Computed values

tetragonal NiV [P4/mmm] by MACE-MPA-0 (machine-learned potential) → frequency of the lowest Γ-point optical mode (negative values denote imaginary frequencies) 136.3 cm^-1
YLuAu6 [Pmm2], -0.75% uniaxial strain along [001] by r2SCAN meta-GGA → average volume per atom 19.4 Å³/atom
monoclinic Ag₂Ba₂InS₂Se₄Y [C2/m], +1.5% uniaxial strain along [100], other dimensions held by r2SCAN meta-GGA → calculated direct band gap 0.934 eV
orthorhombic CS₂ [Pnma] by rVV10 → average volume per atom 25.0 Å³/atom
monoclinic HfN₃TiZr [P2/m] by optB88-vdW → DOS near EF (about ±0.4 eV) 0.353 states/eV per atom
orthorhombic HfO₃ [Cmcm] by r2SCAN+D3(BJ) → electron effective mass 0.96 m_0
rhombohedral CdTe₂Zn [R3m], -3% biaxial strain in the (0001) plane by bond-order (force field) (remark: without LO-TO splitting) → ω_max(Γ) 237 cm^-1
cubic GeNY₃ [Pm3̄m] by DFT-LDA (remark: doubtful: it includes the strain energy of another functional's geometry) → formation energy from the elements -1.22 eV/atom